Calculated properties

crystal & space group & case & theory & calculated band gap [eV] \\
\hline
AlRaO$_{6}$I & P312 & - & HSEsol & 4.48 \\
Cu$_{3}$AgNi & Imm2 & biaxial ε$_{∥}$ = +3%, (001) plane & AM05 & 0.00 \\